First-principles data

Task: estimate the r²SCAN+rVV10 result for the reaction N (adatom) + P (top layer) → N (top layer) + P (adatom) (incorporation of an adatom) on clean GaP(110) (1.25 nm² cell) (remark: includes a rearrangement of the surface).
Answer: Bader charge of the N atom (in the top layer) -1.55 e